{"compound": "(benzene)(1,3-cyclohexadiene)ruthenium adsorbed on TiN(111), with a full layer of O in the places of the next N, and H on one O in three", "system": "molecular adsorbate, areal density 1.08 nm⁻²", "method": "r²SCAN+rVV10", "remark": "an idealized termination", "E_def(surface) [eV]": 0.02, "adsorbate strain energy (distortion/interaction analysis) [eV]": 0.03, "interaction energy (E_int) of the distorted fragments, adsorbate and surface [eV]": -0.98, "nonlocal correlation contribution to the adsorption energy (dispersion) [eV]": -0.57}
{"compound": "WOCl4 on clean Si(100)-p(2×2) with buckled dimers", "system": "molecular adsorbate, areal density 0.85 nm⁻²", "method": "r²SCAN+rVV10", "remark": "the program warned about an electronic state; not fully relaxed; at best metastable, as a reacted form is lower in r2SCAN+rVV10", "E_def(surface) [eV]": 1.19, "adsorbate strain energy (distortion/interaction analysis) [eV]": 1.58, "interaction energy (E_int) of the distorted fragments, adsorbate and surface [eV]": -5.40, "nonlocal correlation contribution to the adsorption energy (dispersion) [eV]": -0.50, "change in zero-point energy upon adsorption [eV]": 0.00, "highest adsorbate harmonic frequency [1/cm]": 852}